Simulation summary

Crystal  Symmetry  System  Theory  Remark  ¹⁷⁷Hf Fermi contact hyperfine interaction [MHz]  ¹⁷⁷Hf anisotropic hyperfine parameter b (A∥ = a + 2b) [MHz]
monoclinic HfO2  P21/c  C on O's site next to Y on Hf's site, charge 0, spin 1/2, on the O site with 3 Hf at a mean 2.08 Å, about C1 symmetry, nucleus: Hf with 7 O at 2.04 to 2.24 Å, 3.15 Å from the atom with the most spin  PBEsol on HSE06 geometries  the isotropic part lacks core polarization  27.1  1.93